First-principles data

DFT-PBEsol predicts that L12 Fe3Pt (Pm-3m) (+4.5% uniaxial strain along [110]) has an avg. Fermi velocity vF of 3.271 10⁵ m/s, a spin polarization near the Fermi level of -56.69 %, a largest local spin magnetic moment μ_spin of 2.779 Bohr magnetons, an energy difference ΔE with respect to the unstrained lattice of 4.697 meV atom⁻¹ and a tension-positive uniaxial stress of 1.671 GPa. In experiments on unstrained Fe3Pt (Cu3Au type, Pm-3m), the ordered moment is 2.7 μB (for Fe, 4.2 K, atomically ordered).

WC gives CuZn (No. 59) (remark: doubtful) an avg. Fermi velocity vF of 11.31 10⁵ m/s.

WC gives Ti (P6/mmm) (-0.5% uniaxial strain along [0001]) an avg. Fermi velocity vF of 2.153 10⁵ m/s.

DFT-r2SCAN predicts that L1₂-ordered Pt3Ag (+1% [110] uniaxial strain, lateral dimensions fixed) has an avg. Fermi velocity vF of 4.288 10⁵ m/s, an energy difference ΔE with respect to the unstrained lattice of 1.504 meV atom⁻¹ and a tension-positive uniaxial stress of 2.965 GPa.